DFT results

Ca2MgS7Si2 in P-421m by DFT (LDA) (remark: doubtful: it includes the strain energy of another functional's geometry) → formation energy from the elements -1.38 eV per atom